Calculated properties

## single interstitial Co atom in a-ZnSnO3, in the +3 charge state, mean over the most stable site of each cell
r2SCAN meta-GGA results
remark: this method missed its lab check; a learned potential made the glass
d_min(Co–X), X = any neighbouring atom: 1.84 angstrom